Simulation summary

compound & space group & functional & remark & energy of formation [eV/atom] \\
\hline
tetragonal CoFePt$_{2}$ & P4/mmm & r2SCAN & not the ground state; doubtful: it includes the strain energy of another functional's geometry & -0.20 \\
Cu3BiP2Cl2 & Fmm2 & PET-OMAD-S (machine-learned potential) & - & -0.15 \\
cubic K$_{3}$BiCl$_{6}$ & Fm$\bar{3}$m & LDA & - & -1.66 \\
trigonal YAlBN$_{3}$ & P3m1 & rev-vdW-DF2 & - & -0.68 \\
CoNiSn8 & C222 & SevenNet-l3i5 (machine-learned potential) & - & -0.09 \\
hexagonal Ni$_{2}$Ag$_{2}$CdGe & P$\bar{6}$m2 & PET-OMat-S (machine-learned potential) & - & 0.06 \\
orthorhombic AgInAsCl & I2$_{1}$2$_{1}$2$_{1}$ & PW91 & doubtful: it includes the strain energy of another functional's geometry & -0.31 \\
Cd₃SSeTe & P3m1, trigonal & PET-OMat-S (machine-learned potential) & - & -0.55 \\